Computed values

RuMo5Al2 (P-4m2) by r2SCAN → volumetric mass density 8.838 g/cm^3, mean NN distance 2.521 Å, cell parameter a 4.914 Å, cell length c 4.939 Å, average Ru-site bond length (14 nearest neighbors) 2.859 Å
LaZnGe2Si (I4mm) by MACE-MPA-0 (machine-learned potential) → incompressibility 68 GPa